Calculations on CsCl-type LiAg in Pm$\bar{3}$m with r2SCAN yield a mean on site force constant (Li) of 45 N/m and a mean on site force constant (Ag) of 44 N/m.